Simulation summary

1. Br3 Cs2 F1 H2 (No. 42): r2SCAN E_form -1.57 eV atom⁻¹
2. I6 K2 Rb1 Y1 (No. 148): PBEsol E_form -1.63 eV atom⁻¹
3. C3 Ge3 Si2 (No. 42): PBEsol E_form 0.31 eV atom⁻¹
4. ordered InP₀.₄Sb₀.₆ (No. 119): r2SCAN+D3(BJ)-ATM E_form -0.23 eV atom⁻¹
5. Ni2 Si2 Zr1 (No. 139): MACE-MPA-0 (machine-learned potential) E_form -0.83 eV atom⁻¹
6. TiNb3Al4 (Pm): rSCAN (remark: doubtful: it includes the strain energy of another functional's geometry) E_form -0.34 eV atom⁻¹
7. Nb1 Ni2 Si3 (No. 115): RPA@r2SCAN E_form -0.26 eV atom⁻¹
8. ordered CaS₀.₂Te₀.₈ (No. 119): PET-OMAD-S (machine-learned potential) E_form -1.49 eV atom⁻¹
9. P1 Pd1 Sc1 (No. 216): PBEsol E_form -1.08 eV atom⁻¹
10. Al1 Bi1 O4 (No. 65): r2SCAN E_form -1.88 eV atom⁻¹
11. L12 Cu₃Al (No. 221): RPA@r2SCAN E_form -0.18 eV atom⁻¹; vs experimental value: Cu3Al (phase not stated): formation enthalpy = -16.8 kcal/mol (298 K)
12. Ni2Ag5 (C2/m): PBEsol E_form 0.18 eV atom⁻¹